Crystal  System  Method  Remark  Standard deviation over atoms of the initial-state Zn 1s shift [eV]  Lowest initial-state Zn 1s binding-energy shift (relative to their mean) [eV]  Highest initial-state Zn 1s binding-energy shift (relative to their mean) [eV]
non-crystalline In–Ga–Zn oxide with [In]:[Ga]:[Zn] = 1:4:1  12 Zn atoms, melt-quench model no. 3, without defects  r²SCAN  not checked against measurements; a learned potential made the glass  0.28  -0.52  0.50